{"compound": "NaBiHf2O6", "space_group": "R3", "system": "P substituting for O (2-fold site), 1 in 18", "method": "DFT-r2SCAN", "net magnetic moment of the simulation cell (spin only) [Bohr magnetons]": 1, "largest on-site spin moment [Bohr magnetons]": 0.560}
{"compound": "SrAlO3", "space_group": "Pm-3m", "method": "PBEsol+D3(BJ)", "density of states within about 0.4 eV of the Fermi energy [states/eV per atom]": 0.710, "G_VRH [GPa]": 81.97, "aggregate Young's modulus Y (VRH) [GPa]": 212.1, "elastic constant C11 [GPa]": 303.8, "elastic constant C12 [GPa]": 105.2, "elastic constant C44 [GPa]": 72.07}
{"compound": "MgSnPb3Se5", "space_group": "Cm", "method": "DFT-HSE06", "mean separation ⟨d⟩ between lead and its 6 closest neighbors [Å]": 3.076, "mean separation ⟨d⟩ between tin and its 6 closest neighbors [Å]": 3.037}
{"compound": "BaCaAu2", "space_group": "P4/mmm", "system": "zirconium replacing calcium, 1 out of 8", "method": "DFT-r2SCAN", "unit cell dimension a [Å]": 3.794, "c-axis lattice parameter [Å]": 7.544, "avg. dopant–NN distance (8 neighbors) [Å]": 2.895, "per-atom volume change ΔV/V0 [%]": -0.860}
{"compound": "Y2LuScO6", "space_group": "P-6m2", "method": "DFT-HSE06", "computed VBM–CBM gap [eV]": 4.88}
{"compound": "In5P2As3(100) slab", "space_group": "I-4m2", "system": "8.5 Å slab", "method": "DFT (LDA)", "ionization energy [eV]": 5.17}
{"compound": "AgCd2AlSe4", "space_group": "I-42m", "method": "r2SCAN+D3(BJ)-ATM", "CBM effective mass [m_0]": 0.13}
{"compound": "Ir2NiO6(001) slab", "space_group": "P42/mnm", "system": "18.5 Å slab", "method": "DFT-HSE06", "computed VBM–CBM gap [eV]": 0.00}